| crystal | symmetry | case | theory | result | lab value |
|---|---|---|---|---|---|
| Ba6GaSb2 | P31m | neutral Ga interstitial, 27-atom cell | PBEsol | D(E) averaged from about 0.4 eV below to about 0.4 eV above EF 0.757 states/eV per atom | - |
| MoTaN | P4/nmm, tetragonal | - | LDA (VWN) | D(E) averaged from about 0.4 eV below to about 0.4 eV above EF 0.282 states/eV per atom | - |
| RuMg3 | I4/mmm, tetragonal | neutral Vac_{Mg} (site 3 of 3), supercell of 32 atoms | r²SCAN+SOC | D(E) averaged from about 0.4 eV below to about 0.4 eV above EF 0.537 states/eV per atom | - |
| Zn5Pt5La2 | Pmmm, orthorhombic | - | HISS | D(E) averaged from about 0.4 eV below to about 0.4 eV above EF 0.350 states/eV per atom | - |
| ordered Ca4As2.5P0.5 | I-4, tetragonal | neutral Vac_{Ca} (site 1 of 2), supercell of 28 atoms | r2SCAN | D(E) averaged from about 0.4 eV below to about 0.4 eV above EF 0.485 states/eV per atom | - |
| Cu3Au-type Pd3Mn | - | - | PBEsol | D(E) averaged from about 0.4 eV below to about 0.4 eV above EF 1.083 states/eV per atom; spin polarization near EF 18.44 %; highest spin magnetic moment among all atomic sites 3.926 μ_B | Pd3Mn (long-period Cu3Au-type superlattice, I4/mmm): ordered moment 4.1 μB (powder, for Mn, neutron diffraction) |
| Ni4CaO8 | R-3m, rhombohedral | - | optB86b-vdW | D(E) averaged from about 0.4 eV below to about 0.4 eV above EF 0.622 states/eV per atom; spin polarization near EF 35.69 %; highest spin magnetic moment among all atomic sites 1.145 μ_B | - |
| Ni9TiSb2 | P4/mmm, tetragonal | - | N12 | D(E) averaged from about 0.4 eV below to about 0.4 eV above EF 0.631 states/eV per atom | - |